1. HF-facilitated reaction of water with SiCl₂(OH)-Cl that breaks the Si–Cl bond in aqueous solution, 3 extra explicit H2O, [etchant] = 1 M, associative pathway: r2SCAN-D4/SMD//B3LYP-D4 (remark: this method missed its lab check) G(product complex) − G(separated reactants) at 25 °C -28.4 kJ mol⁻¹
2. wet-etch step in which H₂SO₄ in water breaks the Si-O bond of the SiO₂ cluster model SiF₃-OSi(OH)₃, associative route in 1 M pre-associated etchant with 3 extra explicit solvent waters: r2SCAN-D4/SMD//B3LYP-D4 (remark: this method missed its lab check) G(product complex) − G(separated reactants) at 25 °C 33.8 kJ mol⁻¹
3. aqueous cleavage of the Al-O bond of Al(OH)2(H2O)-OSi(OH)3 (a cluster model of a silicate of Al) by HO2⁻ (keeping its O-O bond), 1 M etchant, 3 more waters treated explicitly, bond from the metal to the incoming group forms first: PBE0-D3(BJ)/SMD//B3LYP-D4 (remark: this method missed its lab check; includes the metal's uptake of water; the metal may hold too few waters; forms with a further bridge, which can be much lower, were left out) G(product complex) − G(separated reactants) at 25 °C -44.3 kJ mol⁻¹
4. aqueous cleavage of the Si-O bond of Si(OH)2-O in the ring Si(OH)2O(Si(OH)2O)3 (a cluster model of SiO2) by HF, 3 extra explicit H2O, [etchant] = 1 M, associative pathway: ωB97M-V/SMD//B3LYP-D4 (remark: this method missed its lab check) G(product complex) − G(separated reactants) at 25 °C -7.0 kJ mol⁻¹
5. aqueous-phase reaction of HF, aided by H₃O⁺, with the silicon nitride model compound SiF₃-NHSiH₃ to break the Si–N bond, associative route in 1 M pre-associated etchant with 3 extra explicit solvent waters: ωB97M-V/C-PCM//B3LYP-D4 (remark: this method missed its lab check; a structure keeps a stray imaginary mode) G(product complex) − G(separated reactants) at 25 °C -74.7 kJ mol⁻¹
6. the aqueous cleavage of the Si-F bond of Si(OSiH3)(OH)2-F (a cluster model of fluorinated SiO2) by water, 3 further explicit waters, in pure water, associative path: r2SCAN-D4/SMD//B3LYP-D4 (remark: this method missed its lab check) G(product complex) − G(separated reactants) at 25 °C 19.2 kJ mol⁻¹
7. aqueous cleavage of the B-N bond of B(OH)2-NHB(NH2)2 (a cluster model of boron nitride) by HF2⁻, 3 extra explicit H2O, [etchant] = 1 M, associative pathway: ωB97M-V/C-PCM//B3LYP-D4 (remark: this method missed its lab check) G(product complex) − G(separated reactants) at 25 °C -8.9 kJ mol⁻¹
8. breaking of the Ge–O bond in the GeO₂ model compound Ge(OH)₃-OGe(OH)₃ by ethanoic acid under aqueous conditions, 3 extra explicit H2O, [etchant] = 1 M, associative pathway: LC-ωPBE-D3(BJ)/SMD//B3LYP-D4 (remark: this method missed its lab check) G(product complex) − G(separated reactants) at 25 °C 31.9 kJ mol⁻¹